Computed values

According to PET-OMat-S (machine-learned potential), the Heusler Ni2MnSn (110) surface (d_slab = 6.3 Å) has a surface energy of 1.29 J/m².
According to SevenNet-l3i5 (machine-learned potential), the gamma-TiCu (100) surface (space group P4/nmm, no. 129) (d_slab = 7.8 Å) has a surface energy of 1.88 J/m².
At the PET-OMAD-S (machine-learned potential) level, the Bi2Te3-type indium sesquitelluride (11-20) surface (d_slab = 8.6 Å) shows a surface energy of 0.38 J/m².
At the DFT-PBEsol level, the monoclinic Ta2NbGe3Si3 (001) surface (space group C2, no. 5) (d_slab = 20.0 Å) shows a surface energy of 2.30 J/m².
At the DFT-r2SCAN level, the orthorhombic CoNi2Si6 (100) surface (space group Immm, no. 71) (d_slab = 5.7 Å) (remark: doubtful: it includes the strain energy of another functional's geometry) shows a surface energy of 1.73 J/m².
According to DFT-PBEsol, the WC-type molybdenum monophosphide (11-20) surface (d_slab = 8.0 Å) has a surface energy of 2.74 J/m².
At the revPBE level, the orthorhombic nickel monosilicide (100) surface (space group Pnma, no. 62) (d_slab = 7.8 Å) (remark: doubtful: it includes the strain energy of another functional's geometry) shows a surface energy of 1.93 J/m².
At the DFT-r2SCAN level, the tetragonal lutetium nickel borocarbide (100) surface (space group I4/mmm, no. 139) (d_slab = 3.4 Å) (remark: doubtful: it includes the strain energy of another functional's geometry) shows a surface energy of 2.41 J/m².
According to DFT-r2SCAN, the monoclinic TiVGe2Si2 (100) surface (space group C2, no. 5) (d_slab = 8.3 Å) (remark: doubtful: it includes the strain energy of another functional's geometry) has a surface energy of 1.63 J/m².
According to DFT-PBE, the (0001) surface of In2S3 (space group R-3c) (8.9 Å film) has a surface energy of 0.04 J/m².
According to MACE-MPA-0 (machine-learned potential), the wurtzite gallium monophosphide (11-20) surface (d_slab = 7.8 Å) has a surface energy of 0.66 J/m². Experimentally, GaP (F-43m) has a surface energy of 2 J/m² (single crystal, (111) face, indentation bend fracture).
At the PET-OMAD-S (machine-learned potential) level, the monoclinic Nb2Se3 (010) surface (space group P21/m, no. 11) (d_slab = 5.2 Å) shows a surface energy of 0.92 J/m².
According to DFT-PBEsol, the (110) surface of TiMoN (space group Imma) (4.5 Å film) has a surface energy of 2.94 J/m².
According to TPSS, the cubic stannic sulfide (001) surface (space group Fd-3m, no. 227) (d_slab = 13.2 Å) (remark: doubtful: it includes the strain energy of another functional's geometry) has a surface energy of 0.31 J/m².
According to DFT (LDA), the rhombohedral InAlCTe (11-20) surface (space group R3m, no. 160) (d_slab = 5.8 Å) (remark: doubtful: it includes the strain energy of another functional's geometry) has a surface energy of 1.01 J/m².
According to MACE-MPA-0 (machine-learned potential), the (001) surface of Ti2Pd3 (space group Cmcm) (9.1 Å film) has a surface energy of 1.43 J/m².
At the PET-OMat-S (machine-learned potential) level, the trigonal Ga2NP (11-20) surface (space group P3m1, no. 156) (d_slab = 5.3 Å) shows a surface energy of 0.55 J/m².
At the PET-OMAD-S (machine-learned potential) level, the (110) surface of InN (space group F-43m) (5.3 Å film) shows a surface energy of 1.49 J/m².
According to PET-OMat-S (machine-learned potential), the monoclinic PtNi3 (100) surface (space group C2/m, no. 12) (d_slab = 12.7 Å) has a surface energy of 1.85 J/m².
According to LDA (VWN), the B2 LuAu (110) surface (space group Pm-3m, no. 221) (d_slab = 14.8 Å) (remark: doubtful: it includes the strain energy of another functional's geometry) has a surface energy of 1.29 J/m².
According to PET-OMat-S (machine-learned potential), the tetragonal MgTiCu2 (110) surface (space group P4/mmm, no. 123) (d_slab = 6.6 Å) has a surface energy of 1.37 J/m².
At the RPBE level, the (11-20) surface of AuCuSn2 (space group P-3m1) (4.2 Å film) (remark: doubtful: it includes the strain energy of another functional's geometry) shows a surface energy of 0.66 J/m².
At the DFT-r2SCAN level, the (100) surface of LaCo2Ge2 (space group I4/mmm) (8.0 Å film) shows a surface energy of 1.44 J/m².
At the MACE-MPA-0 (machine-learned potential) level, the orthorhombic W2FeB2 (100) surface (space group Immm, no. 71) (d_slab = 7.9 Å) shows a surface energy of 3.98 J/m².